First-principles data

According to HSE06, Pd₂Tl₃ in P3̄m1, No. 164 (biaxially strained by -1.6% in the (101̄0) plane) has a DOS near E_F (about ±0.2 eV) of 0.236 states/eV per atom, a strain energy per atom of 3.369 meV atom⁻¹ and an avg. in-plane stress (+ = tension) of -1.585 GPa.
At the PBEsol level, Zr3AuZn2 in P4mm shows a DOS near E_F (about ±0.2 eV) of 0.484 states/eV per atom, a polycrystalline shear modulus in the Voigt-Reuss-Hill approximation of 40.09 GPa, a Hill Young's modulus E_H of 108.4 GPa, a C11 of 152.8 GPa, a C12 of 98.33 GPa and a C13 of 113.2 GPa.
At the r2SCAN level, YZrF₆ in Fm3̄m, No. 225 (uniaxial strain ∥ [110]: +1%) shows a DOS near E_F (about ±0.2 eV) of 0.979 states/eV per atom, a strain energy per atom of -0.078 meV atom⁻¹ and a longitudinal stress in uniaxial tension (+) or compression (−) of -0.087 GPa.
At the vdW-DF-cx level, SrLaNi₂N₂ in P4̄m2, No. 115 shows a DOS near E_F (about ±0.2 eV) of 0.568 states/eV per atom, a spin polarization near the Fermi level of 4.65 % and a maximum spin magnetic moment on a single atom of 0.119 μB.
At the PBEsol level, Ta₃Cr in Pm3̄n, No. 223 (cell parameters taken from Mo₃Cr) shows a DOS near E_F (about ±0.2 eV) of 1.249 states/eV per atom and a spin polarization near the Fermi level of -0.84 %.
According to r2SCAN+rVV10, CrNi₃Zn₂ in P4/mmm, No. 123 (cell parameters taken from MoNi₃Zn₂) has a DOS near E_F (about ±0.2 eV) of 0.716 states/eV per atom.
According to r2SCAN-L, AgSc2Au in Fm-3m (on the lattice of MgSc2Au) has a DOS near E_F (about ±0.2 eV) of 0.786 states/eV per atom and a mean Fermi speed of 4.179 10⁵ m/s.
According to r2SCAN, VNi₃Se₄ in P4̄3m, No. 215 has a DOS near E_F (about ±0.2 eV) of 1.209 states/eV per atom.
At the r2SCAN+rVV10 level, LaIrCu in Imma, No. 74 shows a DOS near E_F (about ±0.2 eV) of 0.460 states/eV per atom.
At the r2SCAN level, Lu3Ni2Au in P4/mmm shows a DOS near E_F (about ±0.2 eV) of 0.615 states/eV per atom.
According to optB86b-vdW, ZnAu₂Sn in Pm, No. 6 has a DOS near E_F (about ±0.2 eV) of 0.322 states/eV per atom and a mean Fermi speed of 8.844 10⁵ m/s.
According to HSEsol, Zr3Au3Cu2 in P-62m has a DOS near E_F (about ±0.2 eV) of 0.762 states/eV per atom.